DFT results

crystal  space group  method  result
NpCsSbO₆  Imma  r2SCAN+U  electric field gradient Vzz at Cs 1.62 ×10²¹ V/m²; quadrupole asymmetry parameter for cesium 0.36; modulus of the cesium nuclear quadrupole coupling e²Qq/h 0.135 MHz; highest nuclear quadrupole resonance frequency of cesium 0.028 MHz; electric field gradient Vzz at Sb -5.73 ×10²¹ V/m²; quadrupole asymmetry parameter for antimony 0.08
MoOF  C2/m  r2SCAN+U+rVV10  electric field gradient Vzz at Mo 5.73 ×10²¹ V/m²; quadrupole asymmetry parameter for molybdenum 0.02; modulus of the molybdenum nuclear quadrupole coupling e²Qq/h 3.05 MHz; highest nuclear quadrupole resonance frequency of molybdenum 0.915 MHz; electric field gradient Vzz at O -4.73 ×10²¹ V/m²; quadrupole asymmetry parameter for oxygen 0.24
UNaK₂Te₄  P2/m  r2SCAN+rVV10  electric field gradient Vzz at Na 0.153 ×10²¹ V/m²; quadrupole asymmetry parameter for sodium 0.68; modulus of the sodium nuclear quadrupole coupling e²Qq/h 0.385 MHz; highest nuclear quadrupole resonance frequency of sodium 0.206 MHz
ZnRhKH₆  P312  DFT (r2SCAN)  electric field gradient Vzz at K -2.21 ×10²¹ V/m²; quadrupole asymmetry parameter for potassium 0.00; modulus of the potassium nuclear quadrupole coupling e²Qq/h 3.22 MHz; highest nuclear quadrupole resonance frequency of potassium 1.61 MHz; electric field gradient Vzz at Rh 2.75 ×10²¹ V/m²; quadrupole asymmetry parameter for rhodium 0.00
Zn₂Pt₃La₂  Cmcm  DFT (r2SCAN)  electric field gradient Vzz at Zn -2.11 ×10²¹ V/m²; quadrupole asymmetry parameter for zinc 0.18; modulus of the zinc nuclear quadrupole coupling e²Qq/h 6.23 MHz; highest nuclear quadrupole resonance frequency of zinc 1.86 MHz
AlMnLi₄O₆  C2  r2SCAN+U  electric field gradient Vzz at Mn 0.83 ×10²¹ V/m²; quadrupole asymmetry parameter for manganese 0.08; modulus of the manganese nuclear quadrupole coupling e²Qq/h 6.59 MHz; highest nuclear quadrupole resonance frequency of manganese 1.98 MHz; electric field gradient Vzz at Al 0.25 ×10²¹ V/m²; quadrupole asymmetry parameter for aluminum 0.52
MgAg14Al  Amm2  DFT (r2SCAN)  electric field gradient Vzz at Al -0.49 ×10²¹ V/m²; quadrupole asymmetry parameter for aluminum 0.70; modulus of the aluminum nuclear quadrupole coupling e²Qq/h 1.73 MHz; highest nuclear quadrupole resonance frequency of aluminum 0.482 MHz
RhBaF₅  P2₁2₁2₁  DFT (r2SCAN)  electric field gradient Vzz at Ba -3.20 ×10²¹ V/m²; quadrupole asymmetry parameter for barium 0.77; modulus of the barium nuclear quadrupole coupling e²Qq/h 18.3 MHz; highest nuclear quadrupole resonance frequency of barium 9.99 MHz; electric field gradient Vzz at Rh -3.40 ×10²¹ V/m²; quadrupole asymmetry parameter for rhodium 0.21
AgCs₄I₃  Cmmm  r2SCAN+rVV10  electric field gradient Vzz at Ag -0.046 ×10²¹ V/m²; quadrupole asymmetry parameter for silver 0.77
Ra₃PI₂  C2/m  r2SCAN+rVV10  electric field gradient Vzz at P 0.31 ×10²¹ V/m²; quadrupole asymmetry parameter for phosphorus 0.11
Sr3Pd4Si2  C2/m  DFT (r2SCAN)  electric field gradient Vzz at Si 2.28 ×10²¹ V/m²; quadrupole asymmetry parameter for silicon 0.29
α-Zn₃BO₇P  -  DFT (r2SCAN)  electric field gradient Vzz at B 2.65 ×10²¹ V/m²; quadrupole asymmetry parameter for boron 0.03; modulus of the boron nuclear quadrupole coupling e²Qq/h 2.60 MHz; highest nuclear quadrupole resonance frequency of boron 1.30 MHz